trigonal CdZnTe2 (P3m1, no. 156) by HSE06@PBE -> theoretical direct band gap 1.566 eV